First-principles data

crystal  symmetry  system  functional  remark  result
LiBiF4  I41/a  (001) surface, 11.2 Å film  DFT-LDA  -  electron affinity χ 3.5 eV
NaO  Immm  (010) surface, 9.7 Å film  TASK  doubtful: the result may have an error that comes from the set-up or the analysis  calculated minimum direct energy gap 3.256 eV
KH2N  P21212  (010) surface, 10.5 Å film  HSE  -  calculated minimum direct energy gap 2.934 eV
SrB2S4  R-3  P substituting for S (2-fold site), 1 in 24  GGA-PBEsol  -  a 8.632 Å; lattice parameter c 21.16 Å; avg. dopant–NN distance (2 neighbors) 1.895 Å; volume change per atom -1.674 %
As4TiZr3 (11-20) surface  P3m1, trigonal  3.7 Å film  r2SCAN+SOC  doubtful: it includes the strain energy of another functional's geometry  surface energy γ 1.1 J m-2
VMn2Zn  P4/mmm  (110) surface, 4.1 Å film  DFT-LDA  doubtful  net spin moment 0.8 μB/atom
Cd4Hg3Se3Te4  Cm  neutral Cd vacancy (site 3 of 4), 42-atom cell, from the pure elements  rev-vdW-DF2  doubtful: it includes the strain energy of another functional's geometry  energy of formation 2.6 eV
Pt4Rh  R-3m, rhombohedral  -  GGA-PBEsol  -  enthalpy of formation 0.0 eV per atom
CaIrP (001) surface  P213, cubic  12.3 Å film  HSE12s  -  E_vac − EF 3.9 eV
C3Nb5Zr2  R-3m, rhombohedral  neutral Zr vacancy defect, 40-atom cell, from the pure elements  SG4  doubtful: it includes the strain energy of another functional's geometry  energy of formation 2.9 eV
MgHf3ZrN5  Cm  -  GGA-PBEsol  -  V/N 11 A^3/atom
Se4Zr5  I4/m, tetragonal  -  MACE-MPA-0 (machine-learned potential)  -  polycrystalline shear modulus in the Voigt-Reuss-Hill approximation 40.43 GPa; VRH Young's modulus 104.7 GPa; elastic stiffness coefficient c11 127.8 GPa; elastic stiffness coefficient c12 62.45 GPa; elastic stiffness coefficient c13 57.46 GPa; elastic stiffness coefficient c33 156.4 GPa
LaO6PbSb  P312, trigonal  -  SevenNet-l3i5 (machine-learned potential)  -  bulk modulus K 118 GPa
Ca2PdAu3In2  P3m1  Ba substituting for Ca (14-fold site), 1 in 8  HSE  -  energy of substitution 0.7 eV
Mg4SeTe3  R3m  (11-20) surface, 11.2 Å film  MS0  -  calculated minimum direct energy gap 3.141 eV
Fe2O5Zr  Cmcm, orthorhombic  -  PBEsol+DMFT  -  largest paramagnetic-state d-shell local moment at long times 4.717 Bohr magnetons; highest instantaneous on-site magnetic moment of the d electrons 4.742 Bohr magnetons
Al4Co3Cu  P4/mmm, tetragonal  neutral Co vacancy defect (site 2 of 2), 32-atom cell  WC  -  density of states N(E) averaged over approximately EF ± 0.4 eV 0.432 states/eV per atom
Ga3In5Se4Te4  Cm, monoclinic  neutral In vacancy defect (site 5 of 5), 48-atom cell, from the pure elements  optB88-vdW  doubtful: it includes the strain energy of another functional's geometry  energy of formation 2.8 eV
CoGe2Hf  P4/nmm, tetragonal  -  r2SCAN+SOC  -  density of states N(E) averaged over approximately EF ± 0.4 eV 0.469 states/eV per atom
AsCuGaPd4  P4/mmm, tetragonal  neutral Pd on the Ga site, 28-atom cell  r²SCAN  -  density of states N(E) averaged over approximately EF ± 0.4 eV 0.341 states/eV per atom
cubic magnesium germanide  -  vanadium-for-Mg substitution, 1 in 32  DD-RSH-CAM  doubtful  calculated ε(lowest unoccupied) − ε(highest occupied) 0.054 eV
TiNi3  I4/mmm  (100) surface, 7.1 Å film  GGA-PBEsol  -  surface energy γ 2.8 J m-2
Sn2PbGeSeTe3  Pm  -  GGA-PBEsol  -  energy relative to the composition-weighted average of Sn2Ge2SeTe3 and Sn2Pb2SeTe3 in their R3m forms 16.22 meV per atom
TiTa2Mo  Immm  Zr substituting for Ta, 1 in 18  SOGGA11  doubtful: it includes the strain energy of another functional's geometry  energy of substitution 0.4 eV
GaPd2Sc (10-10) surface  P63/mmc, hexagonal  11.1 Å film  HSE12s  -  density of states N(E) averaged over approximately EF ± 0.2 eV 0.545 states/eV per atom
potassium ditungstate  P21/c, monoclinic  -  HSE  -  calculated Eg 3.8 eV
Ge5Se6  C2/m, monoclinic  S-for-Se substitution (site 1 of 2), 5.56% S  GGA-PBEsol  -  density of states N(E) averaged over approximately EF ± 0.4 eV 0.409 states/eV per atom
CF2Y2 (11-20) surface  P-3m1, trigonal  5.4 Å film  r2SCAN+D3(BJ)  -  electron affinity χ 2.2 eV
Rh3V  Pm-3m, cubic  -  TASK  -  density of states N(E) averaged over approximately EF ± 0.4 eV 0.641 states/eV per atom
In2Sb4Te9  Cm, monoclinic  -  MACE-MPA-0+D3(BJ) (machine-learned potential)  -  bulk modulus K 34 GPa
Pt9YZr2  P4/mmm, tetragonal  neutral Pt vacancy defect (site 1 of 4), 24-atom cell  r2SCAN+SOC  -  density of states N(E) averaged over approximately EF ± 0.4 eV 0.366 states/eV per atom
Al2MnPd (110) surface  P4/mmm, tetragonal  4.0 Å film  GGA-PBEsol  -  E_vac − EF 4.6 eV